Computed values

| compound | space group | case | functional | remark | result |
|---|---|---|---|---|---|
| amorphous In-Zn oxide (In:Zn = 1:3) | - | Zn atom (bonded to 4 O; 2.92 Å from the defect) at an O vacancy with one H 2.1 Å away (charge -1; as H on metal; the missing O was bonded to 2 In and 2 Zn; the metals nearest to the vacant site are Zn at 1.7 Å, In at 2.0 Å, Zn at 2.3 Å, In at 2.6 Å and Zn at 2.6 Å) | HSE06 on r²SCAN geometries | such values missed their lab check; a learned potential made the glass; it may ionize in a larger cell; metals trap two of the electrons, and in HSE06 such forms are almost never as stable as charge +1 | ⁶⁷Zn C_Q -14.8 MHz |
| the reaction TaI5* → TaI4* + I* on Si-terminated TaSi2(10-12) precovered with 13.8 H per nm² | - | 1.53 nm² cell | rev-vdW-DF2 | this method missed its lab check on clean surfaces' barriers; the surface itself rearranges; the layer rearranges into a higher form than its reference, and a lower one may exist | transition-state energy relative to the adsorbed reactant 0.88 eV; E_TS − E(gas-phase reactant) -0.41 eV |
| indium aluminum arsenide InAl3As4 | P-43m | Ba on the Al site, chemically ordered alloy | DD-RSH-CAM | a charge may not be stable; this method missed its lab check | maximum stable charge state 2 e |
| (111)-oriented CaF2 surface | - | reaction Ca(OCH3)2* → Ca vacancy + Ca(OCH3)2(g) at a top Ca atom (originally bonded to 7 F), 1.52 nm² slab cell | ωB97M-V//r²SCAN+rVV10 | not checked against measurements | energy required for desorption of the etch product 6.39 eV |
| Sn substitutional for Si at the C11b WSi2 (211) twin boundary | - | Si substitutional site, 2.0 Å off the boundary plane, 1 solute/0.85 nm² | r2SCAN meta-GGA | not checked against measurements | solute binding energy relative to a substitutional site in bulk WSi2, negative if bound 0.15 eV |
| the aqueous equilibrium [Fe(NH2OH)(H2O)5]²⁺ + NH2OH ⇌ [Fe(NH2OH)2(H2O)4]²⁺ + H2O | - | ligand, in any protonation state: hydroxylamine | ωB97M-V/SMD//B3LYP-D4 with no outer waters | this method missed its lab check; the method's mean absolute error on like measurements is 9.3 log units | decadic logarithm of the complexation constant at 25 °C 2.8; standard reaction free energy ΔG° at 25 °C -15.8 kJ/mol |
| rhombohedral perovskite LaAlO3 | - | O monovacancy, total magnetic moment 1 μB for q = +1 and 0 μB for q = 0 | HISS | - | total mass-weighted distortion ΔQ (+1/0) 2.00 amu^½ Å; max. atomic displacement, +1/0 0.10 Å |
| gaseous Ga(allyl)Me | - | name: (allyl)(methyl)gallium | binary-encounter-Bethe (BEB) theory on G0W0 levels//ωB97X-D3(BJ) | this method missed its lab check | total electron ionization (EI) cross-section maximum 15.2 Å² |
| P21/c monoclinic phase of Hf0.5Zr0.5O2 with La dopants on 6.25% of cation sites and Ta co-dopants on 6.25% | - | film constrained in plane to the (001) net of the polar phase, biaxially strained by -2%, own lowest-energy orientation, alloy modeled by one Hf14Zr14La2Ta2O64 SQS | r²SCAN+rVV10 | not checked against measurements | energy above the polar Pca2_1 film -8.7 meV per formula unit |
| diamond cubic Si | Fd-3m | substitutional Te dopant adjacent to a substitutional Se dopant, spin-1/2 defect with charge +1 in a roughly C_3v configuration | HSE06 hybrid DFT | probably depends on the cell's size; sensitive to the k-mesh | total spin-up minus spin-down population of the Se atoms 0.03 electrons; total spin-up minus spin-down population of the Si atoms 0.96 electrons; total spin-up minus spin-down population of the Te atoms 0.01 electrons |
| hafnon (HfSiO4) | - | O monovacancy adjacent to B on the Si site, charge +2, spin 1/2, about Cs symmetry, nucleus: Hf with 8 O at 2.10 to 2.31 Å, 4.07 Å from the atom with the most spin | DD-PBE0 on HSE06 geometries | the isotropic part lacks core polarization | ¹⁷⁷Hf Fermi contact hyperfine interaction -7.94 MHz; dipolar ¹⁷⁷Hf hyperfine coupling constant T (A∥ = a_iso + 2T) 0.81 MHz |
| hydroxylated monoclinic HfO2(-111), with 2.3 terminal OH, 2.3 bridging OH and 2.3 H2O per nm² | - | recoil ejection of OH from the surface, 8.088 eV of recoil energy imparted along the outward normal to the entire OH moiety, attached via 1 O–Hf bond with its O lying 0.56 Å beneath the topmost atom, 1.31 nm² simulation cell, 0 K, single run | r²SCAN molecular dynamics | the fragment may still share charge with the slab where its flight was stopped | pull-back force on OH at 50.29 fs 0.80 eV/Å; pull-back force on OH at 59.24 fs 0.54 eV/Å; pull-back force on OH at 70.11 fs 0.35 eV/Å; pull-back force on OH at 81.09 fs 0.19 eV/Å |